Simulation summary

Formula; Symmetry; Theory; Remark; Absolute Raman efficiency of the dominant line above 50 cm⁻¹ at the HSE06 level [10⁻⁹ per cm and steradian]; HSE06 Raman efficiency summed over all non-longitudinal modes above 50 cm⁻¹ [10⁻⁹ per cm and steradian]; Fraction of the total integrated Raman intensity in the strongest peak (HSE06) [%]; Maximum phonon frequency ω_max at Γ (HSE06, no NAC) [cm-1]
InSbS₃; R3m, rhombohedral; HSE06+D3; -; 8302.2; 31817.4; 26; 310
CuTa2O6; P21/c; HSE06; -; 163.2; 921.8; 18; 917
CuVO₂; C2/m, monoclinic; HSE06; -; 293.5; 514.4; 57; 702
ZnBeSe₂; R3m, rhombohedral; HSE06; -; 152.7; 457.1; 33; 521
ScGeTe₃; R-3, rhombohedral; HSE06+D3; relaxed again to a c axis 7% shorter than its try's; 13537.4; 34865.9; 39; 310
Mg(NO3)2; Pa-3; HSE06; -; 61.9; 258.4; 24; 1573
TaOBr3; P42/mnm; HSE06+D3; relaxed again to a volume 9% smaller than its try's; 811.8; 3122.3; 26; 440